Computed values

Compound, Symmetry, System, Method, Remark, Result
the reactant complex of the gas-phase ligand exchange MoCl5 + Al(CH3)3 → Mo(CH3)Cl4 + Al(CH3)2Cl, -, doublet, PW6B95-D3(BJ)//ωB97X-D3(BJ), not checked against measurements, "H(298 K) − ΣH(free reactants, 298 K) -38.7 kJ mol⁻¹"
the gas-phase reaction In(NMe2)(OiPr)2 → In(OiPr)2 + NMe2, -, -, a collision-limit estimate on PBE0-D3(BJ), not checked against measurements, "upper-bound log10 k(p→∞) at 200 °C, with k in s⁻¹ -3.3; upper-bound log10 k(p→∞) at 300 °C, with k in s⁻¹ 0.6; upper-bound log10 k(p→∞) at 400 °C, with k in s⁻¹ 3.4"
Al(CH3CH(CH2)CH3)3F adsorbate on the (110) face of RhAl terminated by aluminum and rhodium, -, -, rev-vdW-DF2, -, adsorbate net charge from Bader charge analysis -0.75 e; adsorption-induced work function shift Δφ for a surface area of 1.77 nm² per adsorbate -0.27 eV; highest harmonic wavenumber of the adsorbate 3003 1/cm
SiH* → H* + Si* on Si-precovered Mo(110) (14.3 Si atoms/nm²), -, A = 1.12 nm², r²SCAN+rVV10//rev-vdW-DF2, "the same calculation in rev-vdW-DF2 missed its lab check on clean surfaces' barriers; the surface itself rearranges; the layer rearranges into a higher form than its reference, and a lower one may exist", transition-state energy relative to the separately adsorbed products 0.68 eV
vitreous Al2O3, -, "reaction Al-O + H2 → Al-H + H-O of one molecule with one Al-O bond, one bond selected for low TS and product energies, r = 1.83 Å, CN(attacked Al) = 5 O, CN(leaving O) = 3 Al, angles to the bond at the leaving atom 118° and 148°", r²SCAN on r²SCAN+rVV10 geometries, the same calculation in r2SCAN+rVV10 missed its lab check on reaction energies; a learned potential made the glass; other bonds change too; the search is unsure in glasses with a metal; includes a lasting rearrangement of the glass, "net reaction energy E_rxn (reference: molecule in vacuum and empty glass matrix, negative values favorable) 0.54 eV"
LaCu2, P6/mmm, -, r²SCAN + Boltzmann transport, this method missed its lab check, "electron-phonon resistivity at 373 K along [100] 21.0 μΩ·cm; electrical resistivity due to phonon scattering at 373 K, current along c 35.4 μΩ·cm; phonon-limited electrical resistivity at 373 K, averaged over directions 24.3 μΩ·cm"
gas-phase dissociative ionization e⁻ + SiHMe(OEt) → SiMe(OEt)⁺ + H + 2 e⁻, -, -, ωB97M-V//ωB97X-D3(BJ), not checked against measurements, thermochemical threshold E_th(0 K) 9.96 eV
amorphous In-Ga-Zn oxide (In:Ga:Zn = 2:1:1), -, "Ga atom (neighbours O at 1.87, 1.89, 1.90 and 1.92 Å; nearest metal In at 3.06 Å; 1.97 Å from the defect) at an O vacancy (charge +1; the missing O was bonded to 1 In, 1 Ga and 1 Zn; nearest metals Zn at 1.7 Å, Ga at 2.0 Å, In at 2.2 Å, Ga at 2.8 Å and Zn at 3.5 Å)", HSE06 on r²SCAN geometries, a learned potential made the glass; it may ionize in a larger cell; this form is never the stable one in HSE06, atomic s spin population ρ_s in the PAW sphere 0.005 electrons; spin-up minus spin-down p occupancy of the atom's PAW sphere 0.009 electrons; d-projected spin population within the atomic PAW sphere 0.006 electrons